Compound; Space group; Method; Computed band gap [eV]
ordered Cd0.5Zn0.5S; P-4m2; GLLB-SC; 2.72